{"compound": "molybdenum", "space_group": "Im-3m, #229", "system": "off-center substitutional F on the Mo site, 108-site supercell", "method": "DFT (r2SCAN)", "second-highest elastic dipole eigenvalue [eV]": -2.1, "max. elastic dipole eigenvalue P_max [eV]": -2.1}
{"compound": "copper", "space_group": "Fm-3m, #225", "system": "point defect F(Cu), 108-site supercell", "method": "DFT (r2SCAN)", "second-highest elastic dipole eigenvalue [eV]": 0.9, "max. elastic dipole eigenvalue P_max [eV]": 1}